{"compound": "MoSe₂", "system": "isolated sheet, +3% biaxial strain in its plane", "method": "revPBE", "energy relative to the unstrained cell [meV/atom]": 21.42, "mean in-plane stress, positive in tension [N/m]": 3.469}
{"compound": "Mg₄MnO₅", "space_group": "I4/mmm, No. 139", "system": "+1% biaxial strain in the (001) plane", "method": "rigid-ion Morse (force field)", "energy relative to the unstrained cell [meV/atom]": 1.782, "mean in-plane stress, positive in tension [GPa]": 2.852}